First-principles data

Formula & Case & Theory & Remark & log10 γ (reaction probability per gas-phase collision with the surface, no blocking by the layer, 300 °C) \\
\hline
reaction Ru(dmbd)(CO)3* → Ru(CH3C(CH2)C(CH2)CH2)(CO)3* + H* on Ru(10-15) precovered with 1.2 dmbd per nm² & 1.69 nm² cell, dmbd: 2,3-dimethylbutadiene & harmonic transition-state theory on rev-vdW-DF2 & this method missed its lab check on clean surfaces' barriers; may be too fast, as any rise to the separated fragments isn't counted & 0.0 \\
reaction MoHCp(CO)3* → MoCp(CO)3* + H* on Mo(110) precovered with 9.1 NH per nm² & surface cell area 1.75 nm² & harmonic transition-state theory on rev-vdW-DF2 & this method missed its lab check on clean surfaces' barriers; the layer has a lower arrangement that the search missed; no saddle was found on the path; may be too fast, as any rise to the separated fragments isn't counted & 0.0 \\
Ir(CH$_2$CHCH$_2$)(CO)$_3$* → Ir(CO)$_3$* + CH$_2$CHCH$_2$* on Ir(211) precovered with 7.7 O atoms/nm² & surface cell area 1.82 nm² & harmonic transition-state theory on RPBE//rev-vdW-DF2 & the barrier may be too high, as the path starts above the reactants' lowest state; a lower path may have been missed; may be too fast, as any rise to the separated fragments isn't counted & -25.0 \\
reaction Rh(acac)(cod)* → Rh(cyclo[CH2CH2CHCHCH2CHCHCH])(acac)* + H* on Rh(211) precovered with 7.9 O per nm² & 1.78 nm² cell, acac: acetylacetonate, cod: 1,5-cyclooctadiene & harmonic transition-state theory on r2SCAN+rVV10//rev-vdW-DF2 & the same calculation in rev-vdW-DF2 missed its lab check on clean surfaces' barriers; the barrier may be too high, as the path starts above the reactants' lowest state; the surface itself rearranges; any barrier to entering the layer is left out; the slab's lower magnetic state isn't used; may be too fast, as any rise to the separated fragments isn't counted & 0.0 \\